Computed values

Fe<sub>4</sub>Y<sub>2</sub>Si<sub>3</sub>Ge [Amm2] by PBEsol+DMFT → maximum PM-phase persistent d-shell moment 0.349 μ_B, largest instantaneous d-electron local moment 1.721 μ_B, ratio of the quasiparticle effective mass to the band mass 1.419
MoTiS<sub>3</sub>Se [P3m1] by PBEsol+DMFT → maximum PM-phase persistent d-shell moment 0.094 μ_B, largest instantaneous d-electron local moment 1.467 μ_B, ratio of the quasiparticle effective mass to the band mass 1.082
Zr<sub>2</sub>TiN [Immm] by PBEsol+DMFT → maximum PM-phase persistent d-shell moment 0.156 μ_B, largest instantaneous d-electron local moment 1.551 μ_B, ratio of the quasiparticle effective mass to the band mass 1.087
WRuO<sub>5</sub> [Amm2] by PBEsol+DMFT → maximum PM-phase persistent d-shell moment 0.181 μ_B, largest instantaneous d-electron local moment 1.544 μ_B, ratio of the quasiparticle effective mass to the band mass 1.190